Calculated properties

AlZnPS, (11-20) film, film thickness ~13 Å, plane indexed on the ordered lattice, Sb replacing the outermost P atoms / optB86b-vdW / IP 5.6 eV